{"compound": "isolated slab with 7 metal-atom layers built from bulk non-polar Pbcn ZrO2 in the (011) orientation", "system": "indices based on a 5.0 × 5.6 × 5.2 Å unit cell, bare surfaces", "method": "r²SCAN+rVV10", "remark": "not checked against measurements; the Pbcn crystal isn't quite a minimum; the film left that phase as it relaxed, and what it became depends on the search", "mean interplanar spacing of cation planes 1 and 2 over both film surfaces, indexed from each surface inwards [angstrom]": 1.482, "mean interplanar spacing of cation planes 2 and 3 over both film surfaces, indexed from each surface inwards [angstrom]": 1.951, "mean interplanar spacing of cation planes 3 and 4 over both film surfaces, indexed from each surface inwards [angstrom]": 1.782}
{"compound": "suspended 6-cation-layer-thick membrane cut parallel to the (101) plane of polar orthorhombic HfO2 (Pmn2_1)", "system": "indexed with a = 3.4 Å, b = 5.1 Å, c = 3.8 Å, 1 × (adsorbed F⁻ on the P+ face, F_O on the P− face) per 26 Å² cell", "method": "r²SCAN+rVV10", "remark": "not checked against measurements; it may have no barrier to the lower form; only metastable", "out-of-plane distance between metal-ion layers 1 and 2, numbered from the positively poled face [angstrom]": 2.405, "out-of-plane distance between metal-ion layers 2 and 3, numbered from the positively poled face [angstrom]": 2.518, "out-of-plane distance between metal-ion layers 3 and 4, numbered from the positively poled face [angstrom]": 2.530, "out-of-plane distance between metal-ion layers 4 and 5, numbered from the positively poled face [angstrom]": 2.544, "out-of-plane distance between metal-ion layers 5 and 6, numbered from the positively poled face [angstrom]": 2.504}
{"compound": "6-cation-layer rutile (P42/mnm) TiO2(101) slab in vacuum", "system": "(2×1) surface cell of 50 Å², 5 HF adsorbed per side", "method": "r²SCAN+rVV10", "remark": "not checked against measurements", "mean interplanar spacing of cation planes 1 and 2 over both film surfaces, indexed from each surface inwards [angstrom]": 2.513, "mean interplanar spacing of cation planes 2 and 3 over both film surfaces, indexed from each surface inwards [angstrom]": 2.460, "mean interplanar spacing of cation planes 3 and 4 over both film surfaces, indexed from each surface inwards [angstrom]": 2.501}
{"compound": "substrate-free Hf0.5Zr0.5O2 film with a thickness of 8 cation layers, cut parallel to the (101) plane of the polar Pca21 crystal", "system": "polar axis: c, ordering: alternate Hf/Zr planes, positive-face adsorbate: F⁻, negative-face adsorbate: H⁺, coverage: 1 of each per 37 Å² cell", "method": "r²SCAN+rVV10", "remark": "not checked against measurements", "out-of-plane distance between metal-ion layers 1 and 2, numbered from the positively poled face [angstrom]": 1.664, "out-of-plane distance between metal-ion layers 2 and 3, numbered from the positively poled face [angstrom]": 1.831, "out-of-plane distance between metal-ion layers 3 and 4, numbered from the positively poled face [angstrom]": 1.819, "out-of-plane distance between metal-ion layers 4 and 5, numbered from the positively poled face [angstrom]": 1.827, "out-of-plane distance between metal-ion layers 5 and 6, numbered from the positively poled face [angstrom]": 1.784, "out-of-plane distance between metal-ion layers 6 and 7, numbered from the positively poled face [angstrom]": 1.907}